We ran r²SCAN+rVV10 on a single Ru adatom on Cu(100) with Au in a quarter of its top layer (remark: not checked against measurements; the adatom is metastable, as it's lower once it enters or rearranges the surface; the added element's arrangement is assumed) and found that its adatom migration barrier for hopping in the most favourable direction is 0.596 eV and its energy barrier for the exchange mechanism with a surface atom is 0.466 eV.